{"compound": "ionizing collision of an electron with a free HfBr2 molecule producing HfBr + Br⁺ + 2e", "method": "CCSD(T)//ωB97X-D3(BJ)", "remark": "not checked against measurements; includes a large, rough spin-orbit shift", "thermochemical threshold at 0 K [eV]": 16.18}
{"compound": "the gas-phase dissociative electron attachment e⁻ + InMe(NHMe) → In(NHMe) + CH3⁻", "method": "r²SCAN-D4//ωB97X-D3(BJ)", "remark": "not checked against measurements", "thermochemical threshold at 0 K [eV]": 0.91}
{"compound": "the gas-phase dissociative electron attachment e⁻ + HfF2(NMe2)2 → HfF(NMe2)2⁻ + F", "method": "PBE0-D3(BJ)//ωB97X-D3(BJ)", "remark": "not checked against measurements", "thermochemical threshold at 0 K [eV]": 6.49}
{"compound": "gas-phase dissociative ionization e⁻ + SH(OiPr) → S(OiPr) + H⁺ + 2 e⁻", "method": "CCSD(T)//ωB97X-D3(BJ)", "remark": "not checked against measurements", "thermochemical threshold at 0 K [eV]": 16.83}
{"compound": "gas-phase ion-pair formation e⁻ + SiMe(NEt2) → Si(NEt2)⁺ + CH3⁻ + e⁻", "method": "PBE0-D3(BJ)//ωB97X-D3(BJ)", "remark": "not checked against measurements", "thermochemical threshold at 0 K [eV]": 9.17}
{"compound": "electron ionization of gaseous InH2(PH3) with neutral loss of InH2 to leave PH3⁺ and 2 free electrons", "method": "ωB97M-V//ωB97X-D3(BJ)", "remark": "not checked against measurements", "thermochemical threshold at 0 K [eV]": 10.14}
{"compound": "dissociative electron ionisation of an isolated TaCl2I molecule into TaCl2⁺, atomic iodine and 2 outgoing electrons", "method": "PBE0-D3(BJ)//ωB97X-D3(BJ)", "remark": "not checked against measurements; includes a large, rough spin-orbit shift; a ground state's spin is unsure", "thermochemical threshold at 0 K [eV]": 11.10}
{"compound": "ionizing collision of an electron with a free WO2Cl2 molecule producing WOCl2 + O⁺ + 2e", "method": "PBE0-D3(BJ)//ωB97X-D3(BJ)", "remark": "not checked against measurements; a ground state's spin is unsure", "thermochemical threshold at 0 K [eV]": 20.73}
{"compound": "gas-phase ion-pair formation e⁻ + TeMe(vinyl) → TeMe⁻ + C2H3⁺ + e⁻", "method": "CCSD(T)//ωB97X-D3(BJ)", "remark": "not checked against measurements", "thermochemical threshold at 0 K [eV]": 9.58}
{"compound": "non-resonant production of the Zn⁺/O⁻ ion pair by electron impact on gaseous ZnO", "method": "ωB97M-V//ωB97X-D3(BJ)", "remark": "not checked against measurements; spin-contaminated; the neutral has a lower form", "thermochemical threshold at 0 K [eV]": 9.07}
{"compound": "gas-phase dissociative electron attachment e⁻ + TaCl(OMe) → Ta(OMe) + Cl⁻", "method": "r²SCAN-D4//ωB97X-D3(BJ)", "remark": "not checked against measurements; a ground state's spin is unsure", "thermochemical threshold at 0 K [eV]": 2.14}
{"compound": "gas-phase dissociative electron attachment e⁻ + Ru(allyl)(cod) → Ru(cod) + allyl⁻", "system": "cod: 1,5-cyclooctadiene", "method": "B2GP-PLYP-D3(BJ)//ωB97X-D3(BJ)", "remark": "not checked against measurements", "thermochemical threshold at 0 K [eV]": 2.30}
{"compound": "gas-phase dissociative electron attachment e⁻ + SiMe3(StBu) → SiMe3 + StBu⁻", "method": "PBE0-D3(BJ)//ωB97X-D3(BJ)", "remark": "not checked against measurements", "thermochemical threshold at 0 K [eV]": 1.80}
{"compound": "gas-phase MnBr(CO)3⁺ production via e⁻ + MnBr(CO)4 → MnBr(CO)3⁺ + CO + 2e⁻", "method": "ωB97M-V//ωB97X-D3(BJ)", "remark": "not checked against measurements; far from the other functionals", "thermochemical threshold at 0 K [eV]": 7.69}
{"compound": "the gas-phase dissociative electron attachment e⁻ + AlHBr2 → AlBr2 + H⁻", "method": "CCSD(T)//ωB97X-D3(BJ)", "remark": "not checked against measurements", "thermochemical threshold at 0 K [eV]": 2.80}
{"compound": "gas-phase dissociative ionization e⁻ + Se(NEtMe)(OH) → Se(NEtMe)⁺ + OH + 2 e⁻", "method": "r²SCAN-D4//ωB97X-D3(BJ)", "remark": "not checked against measurements", "thermochemical threshold at 0 K [eV]": 10.07}